Relaxed structures from a DFT study of Mn at the coincidence interface of Ru(0001) with bcc Ta(110)

They can include metastable forms and reference structures, such as a clean host or a free molecule. Learned potentials proposed many of the starting structures, and made any amorphous part.

A periodic cell (MnRu83Ta40, net moment 2.5 μB), relaxed in r2SCAN with the first 22 atoms held:
124
Lattice="-4.0563 7.0257 0 -6.7605 -7.0257 0 -0.5443 -0.341 24.4468" pbc="T T T"
Ta -5.84 -5.061 20.402
Ta -8.843 -3.606 20.443
Ta -6.482 -2.196 20.449
Ta -9.472 -0.865 20.43
Ta -4.063 -0.865 20.43
Ta -7.08 0.648 20.432
Ta -1.671 0.648 20.432
Ta -4.488 1.965 20.402
Ta -7.491 3.42 20.443
Ta -5.131 4.83 20.449
Ru -6.695 -4.581 22.696
Ru -5.197 -2.349 22.712
Ru -7.977 -2.241 22.729
Ru -2.569 -2.241 22.729
Ru -9.255 0.135 22.736
Ru -3.846 0.135 22.736
Ru -7.994 2.344 22.735
Ru -2.585 2.344 22.735
Ru -5.344 2.445 22.696
Ru -3.846 4.677 22.712
Ru -6.494 -0.021 22.759
Ru -1.085 -0.021 22.759
Ru -6.047 -5.84 0.427
Ru -7.431 -3.499 0.42
Ru -4.719 -3.523 0.415
Ru -8.764 -1.154 0.419
Ru -6.047 -1.187 0.424
Ru -3.356 -1.153 0.421
Ru -7.379 1.164 0.444
Ru -4.695 1.186 0.428
Ru -1.971 1.164 0.444
Ru -6.079 3.526 0.422
Ru -3.367 3.503 0.414
Ru -4.694 5.839 0.427
Ru -6.065 -4.282 2.531
Ru -4.7 -1.955 2.526
Ru -7.412 -1.948 2.534
Ru -2.004 -1.948 2.528
Ru -8.757 0.395 2.529
Ru -6.05 0.386 2.534
Ru -3.35 0.395 2.531
Ru -0.641 0.386 2.533
Ru -7.414 2.734 2.53
Ru -4.714 2.744 2.532
Ru -2.006 2.733 2.528
Ru -3.348 5.07 2.525
Ru -6.064 -5.849 4.666
Ru -7.417 -3.513 4.676
Ru -4.713 -3.51 4.683
Ru -8.769 -1.167 4.672
Ru -6.06 -1.167 4.673
Ru -3.358 -1.168 4.674
Ru -7.417 1.175 4.676
Ru -4.71 1.177 4.671
Ru -2.01 1.172 4.672
Ru -6.065 3.515 4.682
Ru -3.362 3.516 4.678
Ru -4.71 5.858 4.673
Ru -6.059 -4.292 6.814
Ru -7.408 -1.955 6.814
Ru -2.001 -1.954 6.815
Ru -4.708 -1.949 6.815
Ru -8.773 0.397 6.806
Ru -6.075 0.404 6.808
Ru -3.367 0.389 6.82
Ru -0.667 0.402 6.815
Ru -7.426 2.739 6.833
Ru -4.709 2.734 6.827
Ru -2.019 2.74 6.817
Ru -3.362 5.076 6.811
Ru -6.088 -5.856 8.918
Ru -7.415 -3.528 8.914
Ru -4.732 -3.489 8.944
Ru -8.748 -1.174 8.877
Ru -6.061 -1.159 8.909
Ru -3.336 -1.181 8.911
Ru -7.451 1.176 8.935
Ru -4.734 1.16 8.929
Ru -2.044 1.192 8.928
Ru -6.065 3.502 8.931
Ru -3.367 3.536 8.936
Ru -4.713 5.871 8.919
Mn -7.29 -2.039 10.971
Ru -6.012 -4.384 11.104
Ru -4.66 -1.884 11.079
Ru -8.841 0.335 11.05
Ru -3.425 0.347 11.067
Ru -6.162 0.448 11.097
Ru -0.751 0.467 11.065
Ru -4.688 2.663 11.077
Ru -7.459 2.784 11.082
Ru -2.046 2.799 11.106
Ru -5.946 5.003 11.064
Ru -3.311 5.152 11.052
Ta -7.374 -4.308 13.357
Ta -4.951 -2.96 13.361
Ta -7.994 -1.458 13.366
Ta -2.598 -1.443 13.38
Ta -10.823 -0.137 13.373
Ta -5.414 -0.141 13.391
Ta -8.391 1.313 13.37
Ta -3.006 1.342 13.372
Ta -6.027 2.734 13.353
Ta -3.614 4.087 13.356
Ta -5.896 -5.002 15.727
Ta -8.862 -3.624 15.729
Ta -6.456 -2.203 15.727
Ta -9.406 -0.804 15.707
Ta -4.012 -0.796 15.733
Ta -1.554 0.594 15.744
Ta -4.551 2.031 15.733
Ta -7.507 3.41 15.729
Ta -5.099 4.826 15.736
Ta -6.96 0.594 15.75
Ta -7.378 -4.324 18.051
Ta -4.975 -2.9 18.068
Ta -7.932 -1.524 18.065
Ta -2.524 -1.518 18.071
Ta -10.92 -0.096 18.063
Ta -5.518 -0.093 18.07
Ta -8.473 1.307 18.073
Ta -3.065 1.31 18.073
Ta -6.028 2.706 18.052
Ta -3.621 4.125 18.07

A periodic cell (MnRu83Ta40, net moment 2.3 μB), relaxed in r2SCAN with the first 22 atoms held:
124
Lattice="-4.0563 7.0257 0 -6.7605 -7.0257 0 -0.5443 -0.341 24.4468" pbc="T T T"
Ta -5.84 -5.061 20.402
Ta -8.843 -3.606 20.443
Ta -6.482 -2.196 20.449
Ta -9.472 -0.865 20.43
Ta -4.063 -0.865 20.43
Ta -7.08 0.648 20.432
Ta -1.671 0.648 20.432
Ta -4.488 1.965 20.402
Ta -7.491 3.42 20.443
Ta -5.131 4.83 20.449
Ru -6.695 -4.581 22.696
Ru -5.197 -2.349 22.712
Ru -7.977 -2.241 22.729
Ru -2.569 -2.241 22.729
Ru -9.255 0.135 22.736
Ru -3.846 0.135 22.736
Ru -7.994 2.344 22.735
Ru -2.585 2.344 22.735
Ru -5.344 2.445 22.696
Ru -3.846 4.677 22.712
Ru -6.494 -0.021 22.759
Ru -1.085 -0.021 22.759
Ru -6.044 -5.844 0.429
Ru -7.427 -3.504 0.422
Ru -4.715 -3.527 0.416
Ru -8.762 -1.157 0.42
Ru -6.042 -1.192 0.426
Ru -3.353 -1.156 0.421
Ru -7.376 1.16 0.445
Ru -4.692 1.181 0.427
Ru -1.968 1.159 0.442
Ru -6.076 3.522 0.422
Ru -3.363 3.499 0.415
Ru -4.691 5.835 0.427
Ru -6.06 -4.288 2.532
Ru -7.406 -1.954 2.528
Ru -4.694 -1.962 2.526
Ru -1.997 -1.954 2.527
Ru -8.752 0.387 2.532
Ru -6.043 0.378 2.535
Ru -3.343 0.388 2.54
Ru -0.635 0.379 2.535
Ru -7.408 2.726 2.529
Ru -4.707 2.737 2.532
Ru -2 2.727 2.529
Ru -3.342 5.064 2.526
Ru -6.054 -5.86 4.669
Ru -7.407 -3.52 4.68
Ru -4.706 -3.521 4.678
Ru -8.76 -1.179 4.677
Ru -6.053 -1.178 4.678
Ru -3.351 -1.18 4.675
Ru -7.409 1.164 4.671
Ru -4.703 1.167 4.668
Ru -1.999 1.163 4.671
Ru -6.056 3.504 4.677
Ru -3.352 3.507 4.684
Ru -4.699 5.847 4.677
Ru -6.054 -4.307 6.823
Ru -7.396 -1.966 6.819
Ru -4.702 -1.958 6.814
Ru -1.985 -1.968 6.808
Ru -8.765 0.378 6.819
Ru -6.066 0.384 6.809
Ru -3.357 0.378 6.82
Ru -0.654 0.384 6.81
Ru -7.41 2.727 6.826
Ru -4.7 2.721 6.819
Ru -2.004 2.729 6.817
Ru -3.349 5.066 6.827
Ru -6.074 -5.879 8.929
Ru -7.406 -3.54 8.927
Ru -4.712 -3.506 8.924
Ru -8.73 -1.196 8.908
Ru -6.05 -1.166 8.933
Ru -3.32 -1.196 8.907
Ru -4.719 1.143 8.922
Ru -7.438 1.168 8.926
Ru -2.025 1.169 8.908
Ru -6.054 3.486 8.925
Ru -3.363 3.511 8.94
Ru -4.705 5.856 8.935
Mn -3.4 0.289 11
Ru -6.017 -4.36 11.075
Ru -7.296 -2.051 11.073
Ru -4.661 -1.9 11.06
Ru -8.82 0.322 11.063
Ru -6.161 0.437 11.08
Ru -0.751 0.441 11.084
Ru -4.673 2.641 11.085
Ru -2.047 2.742 11.071
Ru -7.446 2.771 11.07
Ru -5.912 4.949 11.086
Ru -3.303 5.134 11.067
Ta -7.389 -4.292 13.348
Ta -4.987 -2.934 13.36
Ta -8.01 -1.435 13.376
Ta -2.61 -1.42 13.362
Ta -10.831 -0.136 13.387
Ta -5.41 -0.122 13.378
Ta -8.418 1.352 13.365
Ta -3.006 1.375 13.372
Ta -6.047 2.745 13.351
Ta -3.636 4.09 13.361
Ta -5.91 -4.986 15.728
Ta -8.87 -3.601 15.728
Ta -6.458 -2.188 15.739
Ta -9.425 -0.781 15.731
Ta -4.019 -0.784 15.727
Ta -6.969 0.61 15.74
Ta -1.568 0.615 15.735
Ta -4.554 2.041 15.724
Ta -7.518 3.422 15.721
Ta -5.109 4.84 15.735
Ta -6.03 2.712 18.048
Ta -7.383 -4.313 18.051
Ta -4.975 -2.895 18.069
Ta -7.937 -1.515 18.069
Ta -2.529 -1.513 18.069
Ta -10.93 -0.085 18.065
Ta -5.52 -0.086 18.066
Ta -8.477 1.315 18.072
Ta -3.069 1.316 18.071
Ta -3.624 4.133 18.07

A periodic cell (MnRu83Ta40, net moment 2.5 μB), relaxed in r2SCAN with the first 22 atoms held:
124
Lattice="-4.0563 7.0257 0 -6.7605 -7.0257 0 -0.5443 -0.341 24.4468" pbc="T T T"
Ta -5.84 -5.061 20.402
Ta -8.843 -3.606 20.443
Ta -6.482 -2.196 20.449
Ta -9.472 -0.865 20.43
Ta -4.063 -0.865 20.43
Ta -7.08 0.648 20.432
Ta -1.671 0.648 20.432
Ta -4.488 1.965 20.402
Ta -7.491 3.42 20.443
Ta -5.131 4.83 20.449
Ru -6.695 -4.581 22.696
Ru -5.197 -2.349 22.712
Ru -7.977 -2.241 22.729
Ru -2.569 -2.241 22.729
Ru -9.255 0.135 22.736
Ru -3.846 0.135 22.736
Ru -7.994 2.344 22.735
Ru -2.585 2.344 22.735
Ru -5.344 2.445 22.696
Ru -3.846 4.677 22.712
Ru -6.494 -0.021 22.759
Ru -1.085 -0.021 22.759
Ru -6.037 -5.838 0.428
Ru -7.42 -3.497 0.423
Ru -4.708 -3.52 0.414
Ru -8.754 -1.151 0.42
Ru -6.035 -1.184 0.427
Ru -3.345 -1.151 0.42
Ru -7.368 1.167 0.444
Ru -4.685 1.188 0.429
Ru -1.96 1.167 0.444
Ru -6.068 3.529 0.423
Ru -3.355 3.507 0.413
Ru -4.682 5.84 0.425
Ru -6.045 -4.278 2.532
Ru -4.68 -1.95 2.527
Ru -7.392 -1.942 2.528
Ru -1.984 -1.942 2.527
Ru -8.738 0.399 2.531
Ru -6.03 0.391 2.535
Ru -3.33 0.399 2.53
Ru -0.621 0.392 2.534
Ru -7.395 2.739 2.53
Ru -4.694 2.749 2.53
Ru -1.985 2.738 2.53
Ru -3.328 5.077 2.535
Ru -6.034 -5.841 4.676
Ru -7.387 -3.504 4.682
Ru -4.684 -3.502 4.681
Ru -8.738 -1.161 4.674
Ru -6.03 -1.159 4.672
Ru -3.331 -1.161 4.673
Ru -7.386 1.183 4.674
Ru -4.681 1.183 4.67
Ru -1.979 1.182 4.673
Ru -6.036 3.522 4.681
Ru -3.332 3.523 4.676
Ru -4.68 5.867 4.672
Ru -6.029 -4.283 6.831
Ru -7.368 -1.946 6.807
Ru -4.671 -1.935 6.823
Ru -1.961 -1.945 6.811
Ru -8.736 0.401 6.81
Ru -6.036 0.41 6.814
Ru -3.326 0.4 6.816
Ru -0.626 0.415 6.808
Ru -4.68 2.745 6.814
Ru -7.381 2.754 6.828
Ru -1.971 2.754 6.822
Ru -3.32 5.091 6.824
Ru -6.036 -5.855 8.933
Ru -7.38 -3.498 8.945
Ru -4.68 -3.478 8.927
Ru -8.695 -1.167 8.905
Ru -3.28 -1.171 8.908
Ru -6.02 -1.143 8.921
Ru -7.402 1.197 8.92
Ru -4.679 1.18 8.921
Ru -1.998 1.198 8.92
Ru -6.019 3.526 8.947
Ru -3.33 3.544 8.911
Ru -4.668 5.889 8.912
Mn -10.018 -1.847 10.999
Ru -6.076 0.507 11.045
Ru -5.994 -4.342 11.071
Ru -7.223 -1.99 11.098
Ru -4.614 -1.873 11.06
Ru -3.355 0.341 11.062
Ru -8.749 0.36 11.057
Ru -0.699 0.537 11.068
Ru -4.631 2.702 11.069
Ru -7.434 2.778 11.088
Ru -2.015 2.804 11.094
Ru -5.86 5.029 11.114
Ta -7.419 -4.35 13.356
Ta -5.025 -2.986 13.356
Ta -8.091 -1.508 13.376
Ta -2.668 -1.492 13.384
Ta -10.901 -0.213 13.361
Ta -5.495 -0.197 13.369
Ta -8.475 1.297 13.377
Ta -3.067 1.311 13.372
Ta -6.079 2.68 13.353
Ta -3.696 4.027 13.367
Ta -5.946 -5.029 15.724
Ta -8.91 -3.646 15.723
Ta -6.5 -2.233 15.741
Ta -9.47 -0.824 15.731
Ta -4.063 -0.827 15.729
Ta -7.013 0.565 15.735
Ta -1.603 0.566 15.735
Ta -4.595 1.996 15.729
Ta -7.552 3.38 15.73
Ta -5.142 4.792 15.739
Ta -7.401 -4.338 18.05
Ta -4.996 -2.916 18.071
Ta -7.959 -1.538 18.07
Ta -2.55 -1.537 18.068
Ta -10.949 -0.11 18.068
Ta -5.542 -0.108 18.067
Ta -8.497 1.291 18.069
Ta -3.09 1.291 18.07
Ta -6.049 2.689 18.052
Ta -3.643 4.109 18.071

A slab (MnRu83Ta40, net moment 3.2 μB), relaxed in r2SCAN with the first 22 atoms held:
124
Lattice="-4.0563 7.0257 0 -6.7605 -7.0257 0 0 0 34.99" pbc="T T F"
Ta -5.84 -5.061 13.443
Ta -4.488 1.965 13.443
Ta -6.482 -2.196 13.49
Ta -9.472 -0.865 13.47
Ta -4.063 -0.865 13.47
Ta -7.08 0.648 13.472
Ta -1.671 0.648 13.472
Ta -7.491 3.42 13.483
Ta -2.083 3.42 13.483
Ta -5.131 4.83 13.49
Ru -6.695 -4.581 15.737
Ru -5.344 2.445 15.737
Ru -5.197 -2.349 15.753
Ru -7.977 -2.241 15.77
Ru -2.569 -2.241 15.77
Ru -6.494 -0.021 15.8
Ru -1.085 -0.021 15.8
Ru -9.255 0.135 15.776
Ru -3.846 0.135 15.776
Ru -7.994 2.344 15.776
Ru -2.585 2.344 15.776
Ru -3.846 4.677 15.753
Ta -7.412 -4.319 6.498
Ta -4.973 -2.915 6.499
Ta -7.948 -1.506 6.503
Ta -2.54 -1.505 6.504
Ta -5.511 -0.104 6.498
Ta -0.103 -0.104 6.498
Ta -8.49 1.303 6.501
Ta -3.081 1.303 6.501
Ta -6.059 2.707 6.499
Ta -3.621 4.111 6.499
Ta -5.919 -5.018 8.765
Ta -3.484 -3.615 8.759
Ta -6.462 -2.211 8.764
Ta -9.44 -0.807 8.764
Ta -4.032 -0.807 8.764
Ta -7.001 0.597 8.764
Ta -1.594 0.597 8.765
Ta -4.566 2.007 8.765
Ta -2.132 3.411 8.759
Ta -5.11 4.815 8.764
Ta -7.392 -4.326 11.09
Ta -4.984 -2.902 11.106
Ta -7.943 -1.519 11.108
Ta -2.534 -1.519 11.108
Ta -5.527 -0.098 11.108
Ta -0.119 -0.098 11.108
Ta -8.488 1.304 11.11
Ta -3.081 1.305 11.111
Ta -6.04 2.7 11.089
Ta -3.631 4.124 11.106
Ru -6.588 -6.182 17.916
Ru -5.258 -3.865 17.905
Ru -7.969 -3.841 17.914
Ru -9.304 -1.495 17.911
Ru -6.586 -1.531 17.917
Ru -3.895 -1.496 17.911
Ru -7.918 0.821 17.933
Ru -5.236 0.846 17.912
Ru -2.509 0.821 17.934
Ru -6.617 3.184 17.909
Ru -3.907 3.159 17.9
Ru -5.234 5.496 17.916
Ru -6.602 -4.625 20.02
Ru -7.95 -2.288 20.017
Ru -5.237 -2.296 20.014
Ru -2.54 -2.288 20.015
Ru -6.586 0.046 20.024
Ru -1.179 0.044 20.03
Ru -9.295 0.054 20.023
Ru -3.885 0.054 20.019
Ru -7.949 2.391 20.017
Ru -5.25 2.402 20.034
Ru -2.543 2.392 20.017
Ru -3.886 4.73 20.013
Ru -6.594 -6.193 22.157
Ru -7.947 -3.853 22.16
Ru -5.244 -3.85 22.159
Ru -9.3 -1.507 22.158
Ru -6.594 -1.513 22.155
Ru -3.89 -1.508 22.155
Ru -7.945 0.831 22.167
Ru -5.24 0.834 22.155
Ru -2.538 0.831 22.17
Ru -6.595 3.173 22.161
Ru -3.893 3.174 22.161
Ru -5.24 5.514 22.169
Ru -6.596 -4.631 24.301
Ru -7.949 -2.292 24.303
Ru -5.24 -2.29 24.305
Ru -2.538 -2.289 24.298
Ru -3.889 0.05 24.297
Ru -1.188 0.049 24.315
Ru -9.295 0.052 24.306
Ru -6.595 0.054 24.297
Ru -7.946 2.394 24.299
Ru -5.242 2.394 24.32
Ru -2.538 2.395 24.301
Ru -3.889 4.736 24.3
Ru -6.595 -6.194 26.435
Ru -7.941 -3.85 26.439
Ru -5.249 -3.855 26.434
Ru -9.296 -1.505 26.438
Ru -6.595 -1.509 26.43
Ru -3.893 -1.51 26.437
Ru -7.943 0.837 26.441
Ru -5.241 0.846 26.419
Ru -2.544 0.837 26.444
Ru -6.58 3.17 26.424
Ru -3.905 3.166 26.427
Ru -5.242 5.508 26.445
Ru -6.597 -4.635 28.483
Ru -7.938 -2.273 28.477
Ru -5.247 -2.292 28.472
Ru -2.571 -2.25 28.484
Ru -9.306 0.039 28.487
Ru -6.615 0.021 28.479
Ru -3.862 0.01 28.483
Ru -1.188 0.048 28.492
Ru -7.972 2.405 28.48
Ru -2.509 2.393 28.483
Ru -3.865 4.767 28.484
Mn -5.241 2.394 28.7

A slab (MnRu83Ta40, net moment 1.6 μB), relaxed in r2SCAN with the first 22 atoms held:
124
Lattice="-4.0563 7.0257 0 -6.7605 -7.0257 0 0 0 34.99" pbc="T T F"
Ta -5.84 -5.061 13.443
Ta -4.488 1.965 13.443
Ta -6.482 -2.196 13.49
Ta -9.472 -0.865 13.47
Ta -4.063 -0.865 13.47
Ta -7.08 0.648 13.472
Ta -1.671 0.648 13.472
Ta -7.491 3.42 13.483
Ta -2.083 3.42 13.483
Ta -5.131 4.83 13.49
Ru -6.695 -4.581 15.737
Ru -5.344 2.445 15.737
Ru -5.197 -2.349 15.753
Ru -7.977 -2.241 15.77
Ru -2.569 -2.241 15.77
Ru -6.494 -0.021 15.8
Ru -1.085 -0.021 15.8
Ru -9.255 0.135 15.776
Ru -3.846 0.135 15.776
Ru -7.994 2.344 15.776
Ru -2.585 2.344 15.776
Ru -3.846 4.677 15.753
Ta -7.411 -4.319 6.498
Ta -4.973 -2.914 6.499
Ta -7.948 -1.505 6.504
Ta -2.54 -1.505 6.504
Ta -5.511 -0.104 6.498
Ta -0.103 -0.104 6.498
Ta -8.49 1.303 6.502
Ta -3.081 1.303 6.501
Ta -6.059 2.707 6.498
Ta -3.621 4.111 6.499
Ta -5.918 -5.018 8.765
Ta -3.484 -3.614 8.759
Ta -6.461 -2.211 8.764
Ta -9.44 -0.806 8.764
Ta -4.031 -0.806 8.764
Ta -7.001 0.598 8.765
Ta -1.593 0.597 8.764
Ta -4.566 2.008 8.765
Ta -2.132 3.412 8.759
Ta -5.109 4.815 8.764
Ta -7.392 -4.325 11.09
Ta -4.983 -2.902 11.106
Ta -7.942 -1.518 11.108
Ta -2.534 -1.518 11.108
Ta -5.527 -0.098 11.108
Ta -0.119 -0.097 11.108
Ta -8.488 1.305 11.111
Ta -3.08 1.305 11.11
Ta -6.04 2.7 11.09
Ta -3.631 4.124 11.106
Ru -6.586 -6.182 17.915
Ru -5.257 -3.866 17.904
Ru -7.97 -3.842 17.912
Ru -9.303 -1.497 17.914
Ru -6.586 -1.531 17.914
Ru -3.895 -1.495 17.911
Ru -7.916 0.82 17.931
Ru -5.235 0.843 17.917
Ru -2.508 0.821 17.936
Ru -6.617 3.184 17.913
Ru -3.905 3.16 17.904
Ru -5.233 5.495 17.914
Ru -6.602 -4.624 20.019
Ru -7.949 -2.289 20.019
Ru -5.237 -2.296 20.014
Ru -2.541 -2.289 20.016
Ru -6.586 0.044 20.031
Ru -1.176 0.044 20.032
Ru -9.293 0.052 20.023
Ru -3.885 0.053 20.023
Ru -7.949 2.392 20.018
Ru -5.25 2.401 20.021
Ru -2.541 2.392 20.025
Ru -3.884 4.731 20.017
Ru -6.592 -6.191 22.154
Ru -7.945 -3.855 22.16
Ru -5.243 -3.852 22.159
Ru -9.298 -1.508 22.175
Ru -6.591 -1.512 22.155
Ru -3.89 -1.509 22.157
Ru -7.944 0.832 22.156
Ru -5.24 0.832 22.157
Ru -2.536 0.831 22.161
Ru -6.594 3.173 22.161
Ru -3.891 3.173 22.16
Ru -5.242 5.513 22.155
Ru -6.591 -4.631 24.304
Ru -7.948 -2.288 24.294
Ru -5.241 -2.291 24.304
Ru -2.537 -2.292 24.306
Ru -9.298 0.048 24.294
Ru -1.182 0.049 24.305
Ru -6.595 0.05 24.305
Ru -3.889 0.052 24.303
Ru -7.947 2.394 24.304
Ru -5.242 2.395 24.305
Ru -2.537 2.397 24.305
Ru -3.886 4.739 24.292
Ru -6.602 -6.187 26.439
Ru -7.944 -3.861 26.439
Ru -5.242 -3.853 26.441
Ru -6.592 -1.505 26.441
Ru -3.891 -1.51 26.442
Ru -7.942 0.831 26.441
Ru -5.239 0.839 26.436
Ru -2.537 0.831 26.436
Ru -6.598 3.168 26.442
Ru -3.885 3.176 26.436
Ru -5.24 5.518 26.439
Mn -9.296 -1.508 26.456
Ru -6.591 -4.63 28.487
Ru -7.955 -2.288 28.475
Ru -5.244 -2.284 28.485
Ru -2.537 -2.291 28.481
Ru -9.302 0.044 28.476
Ru -1.196 0.049 28.475
Ru -6.585 0.056 28.474
Ru -3.89 0.053 28.486
Ru -7.949 2.384 28.489
Ru -5.237 2.398 28.483
Ru -2.542 2.386 28.474
Ru -3.88 4.743 28.478

A slab (MnRu84Ta40, net moment 3.4 μB), relaxed in r2SCAN with the first 22 atoms held:
125
Lattice="-4.0563 7.0257 0 -6.7605 -7.0257 0 0 0 34.99" pbc="T T F"
Ta -5.84 -5.061 13.443
Ta -4.488 1.965 13.443
Ta -6.482 -2.196 13.49
Ta -9.472 -0.865 13.47
Ta -4.063 -0.865 13.47
Ta -7.08 0.648 13.472
Ta -1.671 0.648 13.472
Ta -7.491 3.42 13.483
Ta -2.083 3.42 13.483
Ta -5.131 4.83 13.49
Ru -6.695 -4.581 15.737
Ru -5.344 2.445 15.737
Ru -5.197 -2.349 15.753
Ru -7.977 -2.241 15.77
Ru -2.569 -2.241 15.77
Ru -6.494 -0.021 15.8
Ru -1.085 -0.021 15.8
Ru -9.255 0.135 15.776
Ru -3.846 0.135 15.776
Ru -7.994 2.344 15.776
Ru -2.585 2.344 15.776
Ru -3.846 4.677 15.753
Mn -5.11 4.817 4.474
Ta -7.408 -4.304 6.48
Ta -4.984 -2.935 6.48
Ta -7.936 -1.483 6.486
Ta -2.602 -1.474 6.523
Ta -5.513 -0.118 6.48
Ta -8.489 1.303 6.471
Ta -3.081 1.305 6.465
Ta -6.042 2.73 6.459
Ta -3.559 4.083 6.517
Ta -4.175 6.9 6.458
Ta -5.915 -5.02 8.751
Ta -3.485 -3.618 8.754
Ta -6.461 -2.211 8.77
Ta -9.438 -0.802 8.759
Ta -4.046 -0.799 8.79
Ta -7.004 0.6 8.75
Ta -1.59 0.602 8.762
Ta -4.569 2.004 8.762
Ta -2.117 3.405 8.785
Ta -5.109 4.816 8.775
Ta -7.385 -4.331 11.089
Ta -4.982 -2.898 11.109
Ta -7.943 -1.522 11.11
Ta -2.532 -1.52 11.113
Ta -5.533 -0.093 11.107
Ta -0.119 -0.102 11.106
Ta -8.488 1.305 11.104
Ta -3.08 1.305 11.112
Ta -6.039 2.704 11.088
Ta -3.633 4.125 11.11
Ru -6.587 -6.182 17.916
Ru -5.257 -3.866 17.905
Ru -7.969 -3.842 17.913
Ru -9.303 -1.495 17.91
Ru -6.586 -1.531 17.916
Ru -3.895 -1.496 17.91
Ru -7.917 0.821 17.934
Ru -5.235 0.844 17.916
Ru -2.509 0.821 17.933
Ru -6.617 3.184 17.913
Ru -3.905 3.16 17.904
Ru -5.234 5.495 17.915
Ru -6.601 -4.624 20.022
Ru -7.949 -2.289 20.017
Ru -5.237 -2.296 20.016
Ru -2.541 -2.289 20.017
Ru -6.585 0.045 20.026
Ru -1.177 0.045 20.026
Ru -9.294 0.053 20.022
Ru -3.886 0.053 20.022
Ru -7.949 2.392 20.02
Ru -5.249 2.401 20.021
Ru -2.541 2.392 20.02
Ru -3.885 4.73 20.016
Ru -6.592 -6.193 22.156
Ru -7.946 -3.853 22.162
Ru -5.243 -3.851 22.162
Ru -9.299 -1.509 22.158
Ru -6.592 -1.511 22.156
Ru -3.89 -1.509 22.159
Ru -7.945 0.831 22.158
Ru -5.24 0.833 22.156
Ru -2.536 0.831 22.157
Ru -6.594 3.173 22.162
Ru -3.89 3.174 22.162
Ru -5.24 5.515 22.156
Ru -6.594 -4.631 24.306
Ru -7.945 -2.289 24.304
Ru -5.241 -2.289 24.304
Ru -2.537 -2.289 24.304
Ru -9.297 0.052 24.304
Ru -6.593 0.052 24.305
Ru -3.888 0.052 24.304
Ru -1.185 0.052 24.305
Ru -7.945 2.395 24.305
Ru -5.242 2.394 24.306
Ru -2.537 2.395 24.305
Ru -3.889 4.737 24.304
Ru -6.594 -6.193 26.437
Ru -7.946 -3.851 26.439
Ru -5.241 -3.851 26.438
Ru -9.297 -1.508 26.44
Ru -6.593 -1.51 26.44
Ru -3.889 -1.508 26.44
Ru -7.946 0.833 26.44
Ru -5.242 0.833 26.437
Ru -2.538 0.833 26.44
Ru -6.594 3.175 26.439
Ru -3.889 3.175 26.438
Ru -5.241 5.516 26.44
Ru -6.594 -4.631 28.482
Ru -7.946 -2.289 28.483
Ru -5.242 -2.289 28.483
Ru -2.538 -2.289 28.483
Ru -9.3 0.052 28.483
Ru -6.595 0.051 28.483
Ru -3.892 0.052 28.483
Ru -1.186 0.051 28.483
Ru -7.946 2.394 28.483
Ru -5.242 2.395 28.482
Ru -2.538 2.394 28.483
Ru -3.89 4.737 28.483
